crystal & symmetry & case & theory & result & experimental value \\
\hline
Co & Fm-3m & spins tetrahedral & DFT (LDA) & calculated VBM–CBM gap 0.00 eV & Co (A1, Fm-3m): band gap = 0 eV (metallic, no gap) \\
VBr$_{2}$I & Ama2 & udud magnetic order & DFT (LDA) & maximum site-projected spin moment 1.531 μB; E − E(FM start) 70.01 meV per V atom & - \\
CdZnSe2 & Pna21 & - & DFT-r2SCAN & volume 25.6 Å3/atom & - \\
Ba$_{3}$SrO$_{4}$ & Amm2 & - & DFT-r2SCAN & directionally averaged hole effective mass (harmonic mean) 2.077 mₑ & - \\
NaPb3Ta2O9 & P-3m1 & - & DFT-HSE06 & calculated VBM–CBM gap 0.00 eV & - \\
TiO2(B) & C2/m & - & DFT-r2SCAN & d$_{min}$(O–first shell) 1.770 Å; maximum first-shell bond length around oxygen 2.128 Å & - \\
MgMoIr$_{2}$ & P4/mmm & - & PET-MAD-S 1.6 (machine-learned potential) & elastic tensor component C$_{44}$ 139.2 GPa; Poisson's ratio (Voigt–Reuss–Hill average) 0.271; longitudinal wave velocity of the polycrystalline aggregate 4.404 km/s; shear sound speed (polycrystalline) 2.469 km/s; elastic Debye temperature θ$_{D}$ 332.8 K & - \\
W$_{3}$S$_{2}$Se$_{2}$Te$_{2}$ & P3m1 & -1% (0001) biaxial strain & MACE-MPA-0+D3(BJ) (machine-learned potential) & energy relative to the unstrained structure 2.440 meV per atom; mean biaxial stress (tension positive) -1.881 GPa & - \\
AlScGe$_{2}$O$_{7}$ & C2 & - & DFT-PBEsol & bulk modulus B 154 GPa & - \\
Ga7AlTe3Se5 & P3m1 & at 8 GPa & HSE06+D3 & calculated VBM–CBM gap 0.75 eV & - \\
C$_{8}$O$_{4}$Te$_{2}$ & Pca2$_{1}$ & - & rVV10 & directionally averaged hole effective mass (harmonic mean) 1.537 mₑ; Hill-averaged shear modulus G$_{H}$ 6.70 GPa; modulus of elasticity (Hill average) 17.65 GPa; Poisson's ratio (Voigt–Reuss–Hill average) 0.317 & - \\
YScTa2O8 & I-4 & on the lattice of YLuTa2O8 & DFT-r2SCAN & m$_{e}$* 2.70 mₑ & - \\